Simulation summary

Crystal	Space group	Theory	Result
Y-Zr compound YZr8	I4/mmm	DFT-r2SCAN	real permittivity ε′ at 633 nm -5.8; Im(ε) at 633 nm 17
C6H12N2O8	P21/c	r²SCAN+rVV10	⟨q_Bader⟩(C) 1.26 e; ⟨q_Bader⟩(H) 0.41 e; ⟨q_Bader⟩(O) -1.26 e; ⟨q_Bader⟩(N) -1.17 e